{"compound": "Ti2V3C4", "space_group": "C2/m, no. 12", "system": "under an applied pressure of 12 GPa", "method": "r²SCAN+D3(BJ)", "average DOS within approximately ±0.2 eV of the Fermi level [states/eV per atom]": 0.384}
{"compound": "MgAg2SbS4", "space_group": "I-42m", "method": "LDA", "average DOS within approximately ±0.2 eV of the Fermi level [states/eV per atom]": 0.372}
{"compound": "TiRhAl2", "space_group": "P4/mmm", "method": "HSE06", "average DOS within approximately ±0.2 eV of the Fermi level [states/eV per atom]": 0.463, "⟨v_F⟩ [10⁵ m/s]": 4.935}
{"compound": "WC-type HfS", "method": "optB88-vdW", "average DOS within approximately ±0.2 eV of the Fermi level [states/eV per atom]": 0.063}
{"compound": "Ta4CN3", "space_group": "Cmm2, no. 35", "method": "rev-vdW-DF2", "average DOS within approximately ±0.2 eV of the Fermi level [states/eV per atom]": 0.415}
{"compound": "Sc4As3S", "space_group": "Cmmm, no. 65", "system": "ε_biax = +2% in the (001) plane, all other strains zero", "method": "MS-PBEl", "average DOS within approximately ±0.2 eV of the Fermi level [states/eV per atom]": 0.236}
{"compound": "Ti2W", "space_group": "P-3m1", "method": "rev-vdW-DF2", "average DOS within approximately ±0.2 eV of the Fermi level [states/eV per atom]": 1.419, "⟨v_F⟩ [10⁵ m/s]": 2.750}
{"compound": "TiV2Si2C5", "space_group": "P3m1, no. 156", "method": "r²SCAN-L", "average DOS within approximately ±0.2 eV of the Fermi level [states/eV per atom]": 0.482}
{"compound": "LaRh2B2O", "space_group": "I4/mmm, no. 139", "method": "r²SCAN+SOC", "average DOS within approximately ±0.2 eV of the Fermi level [states/eV per atom]": 0.337}
{"compound": "Ta2Pb", "space_group": "I4/mmm, no. 139", "system": "(110) in-plane biaxial strain of -1.2%", "method": "MS2", "average DOS within approximately ±0.2 eV of the Fermi level [states/eV per atom]": 0.406, "⟨v_F⟩ [10⁵ m/s]": 5.358, "strain energy E_s [meV atom⁻¹]": 5.986, "avg. in-plane stress (+ = tension) [GPa]": -4.139}
{"compound": "Ru2Co", "space_group": "P63/mmc", "method": "optPBE-vdW", "average DOS within approximately ±0.2 eV of the Fermi level [states/eV per atom]": 1.403, "spin polarization P close to the Fermi level [%]": 7.02, "largest single-site spin moment (m_max) [μ_B]": 0.866}
{"compound": "W3VCN", "space_group": "Imm2, no. 44", "system": "(010) in-plane biaxial strain of -3%", "method": "PBEsol", "average DOS within approximately ±0.2 eV of the Fermi level [states/eV per atom]": 0.391, "strain energy E_s [meV atom⁻¹]": 55.59, "avg. in-plane stress (+ = tension) [GPa]": -27.28}